DFT results

monoclinic In₆AlGa₃P₄As₆ [Pm, #6]; MACE-MPA-0 (machine-learned potential); formation energy -0.27 eV/atom
monoclinic Li₃Al₂GaO₆ [C2/m, #12]; DFT (PBEsol); formation energy -2.57 eV/atom
orthorhombic Zn₂SiGeAs₄ [Ama2, #40]; DFT (PBEsol); formation energy -0.11 eV/atom
orthorhombic Rb₂RhCo₂S₄ [Fmmm, #69]; r2SCAN+rVV10 (remark: doubtful: it includes the strain energy of another functional's geometry); formation energy -0.89 eV/atom
hexagonal TiNi₃ [P6₃/mmc, #194]; RPA@PBEsol (remark: doubtful: it includes the strain energy of another functional's geometry); formation energy -0.41 eV/atom; vs experiment: TiNi3 (DO24, P63/mmc): formation enthalpy = -140 kJ/mol
Hf3ZrV4C6N2 [Pm]; r2SCAN+SOC (remark: doubtful: it includes the strain energy of another functional's geometry); formation energy -1.01 eV/atom
Zr4NiPtGe2Si2 [Cm]; HSE06 hybrid DFT; formation energy -1.04 eV/atom
hexagonal Co₃Pd₂ [P6₃/mmc, #194]; DFT (PBEsol); formation energy 0.10 eV/atom
monoclinic LaRuSi₂ [P2₁/m, #11]; DFT (PBEsol); formation energy -0.87 eV/atom
tetragonal HgTe [P4₂/mnm, #136]; MACE-MPA-0+D3(BJ) (machine-learned potential); formation energy -0.03 eV/atom; vs experiment: HgTe (F-43m): formation enthalpy = -33.9 kJ/mol, or -0.176 eV/atom (298 K)
orthorhombic GaO [Immm, #71]; HSE06 hybrid DFT; formation energy -1.59 eV/atom
monoclinic Hf₃ZrZn₂In₅ [Pm, #6]; DFT (PBEsol); formation energy -0.25 eV/atom
orthorhombic MgCdZn₃Te₅ [Imm2, #44]; DFT-LDA; formation energy -0.35 eV/atom
monoclinic Y₄Ga₂SnGe₃ [Cm, #8]; r2SCAN meta-GGA; formation energy -0.77 eV/atom
NbCo2Ni2Ag [Imm2]; HSE06 hybrid DFT (remark: doubtful: it includes the strain energy of another functional's geometry); formation energy 0.04 eV/atom
monoclinic BaPt₂InSn [P2₁/m, #11]; DFT (PBEsol); formation energy -0.75 eV/atom
hexagonal Sc₃PdGa₅ [P6̄2m, #189]; r2SCAN+SOC (remark: doubtful: it includes the strain energy of another functional's geometry); formation energy -0.81 eV/atom
tetragonal Cs₄CrSe₄ [I4̄2m, #121]; r2SCAN meta-GGA; formation energy -1.18 eV/atom
Hf3Nb3Si2 [R-3]; DFT (PBEsol); formation energy -0.35 eV/atom
CoPtPdNi [I-4m2]; DFT (PBEsol); formation energy -0.02 eV/atom
monoclinic Ba₂Mg₂BiAsH₂ [P2₁/m, #11]; DFT (PBEsol); formation energy -0.74 eV/atom
tetragonal Ba₂AgO₄ [I4/mmm, #139]; MS-PBEl (remark: doubtful: it includes the strain energy of another functional's geometry); formation energy -1.58 eV/atom
La4Ag6CuNi [Fmm2]; DFT (PBEsol); formation energy -0.23 eV/atom
tetragonal SrAu₅Zn [I4̄m2, #119]; DFT (PBEsol); formation energy -0.41 eV/atom
triclinic RbLiSnBrCl₅ [P1, #1]; WC (remark: doubtful: it includes the strain energy of another functional's geometry); formation energy -1.43 eV/atom
cubic NbRhCuIn [F4̄3m, #216]; vdW-DF-cx (remark: doubtful: it includes the strain energy of another functional's geometry); formation energy -0.21 eV/atom
hexagonal Sc₃Ti₃FeBi₂ [P6̄2m, #189]; TPSS; formation energy -0.38 eV/atom
trigonal TeP₂O₆F₂ [P3̄, #147]; DFT-LDA (remark: doubtful: it includes the strain energy of another functional's geometry); formation energy -2.20 eV/atom
rhombohedral Hf₂Ti₂VN₅ [R3̄m, #166]; AM05; formation energy -1.65 eV/atom
orthorhombic Li₂SrAsH [Cmcm, #63]; DFT (PBEsol); formation energy -0.78 eV/atom
Ga2AlP2Sb [Imm2]; r2SCAN meta-GGA; formation energy -0.42 eV/atom
Mg4ZnNi3O8 [P-6m2]; HSE06 hybrid DFT; formation energy -2.04 eV/atom